delta-AuSn (P63/mmc), Pd substituting for Au, 6.25% Pd by DFT (PBEsol) → density of electronic states g(E) within roughly 0.4 eV on either side of the Fermi level 0.304 states/eV per atom
cubic perovskite BaMoO3 (Pm-3m), neutral Ba vacancy, 35-atom cell by r2SCAN meta-GGA → density of electronic states g(E) within roughly 0.4 eV on either side of the Fermi level 0.364 states/eV per atom
Hf₂ZrC₂N (P3m1), Sn dopant on a Hf site (next to 6 C), +2.4% equibiaxial strain parallel to (0001), Sn doping level 25% by WC → density of electronic states g(E) within roughly 0.4 eV on either side of the Fermi level 0.228 states/eV per atom
HfZr₅N₆ (C2/m) by r2SCAN+rVV10 → density of electronic states g(E) within roughly 0.4 eV on either side of the Fermi level 0.306 states/eV per atom